Task: estimate the rev-vdW-DF2//r²SCAN+rVV10 result for the reaction O-H* + ZnEt2 → O-ZnEt* + C2H6 (first ligand exchange) on amorphous HfO2 surface with an OH density of 6.7 nm⁻² (A = 1.19 nm² per surface cell) (remark: r2SCAN+rVV10 missed its lab check on barriers; one patch of a glass that a learned potential made).
Answer: activation barrier (from the adsorbed state) 0.57 eV, transition-state energy (relative to the separated reactants) -0.18 eV, reverse barrier (from the adsorbed products) 1.69 eV and overall barrier (largest rise from any state to a later one, desorption included) 0.57 eV

Q: What does rev-vdW-DF2 give for the band of the Si-Cl stretch of Cl bonded to Si (the higher in wavenumber of 2 such; one mode per cell) on Si(100)-(2×1) with the dangling bond of each dimer atom saturated by Cl (in-plane cell area of 1.2 nm²)?
A: The harmonic wavenumber is 567 cm-1.

Q: What does r²SCAN give for WC in P-6m2 (WC-type structure, in compression along [0001], other stresses relaxed)?
A: The transverse strain (along [2-1-10], at 0.8% compressive strain) is 0.1 %, the transverse strain (along [2-1-10], at 2% compressive strain) is 0.4 %, the transverse strain (along [2-1-10], at 4% compressive strain) is 0.8 %, the transverse strain (along [2-1-10], at 6% compressive strain) is 1.2 %, the transverse strain (along [2-1-10], at 8% compressive strain) is 1.7 % and the transverse strain (along [2-1-10], at 10% compressive strain) is 2.3 %.

Task: estimate the RPBE//rev-vdW-DF2 result for the reaction HCOOH* → HCOO* + H* on Ru(0001) precovered with 9.8 O per nm² (1.02 nm² cell).
Answer: activation barrier from the adsorbed reactant 0.79 eV, reverse activation barrier from the separately adsorbed products 0.92 eV and energy of the transition state less that on the clean surface, both relative to the gas 0.48 eV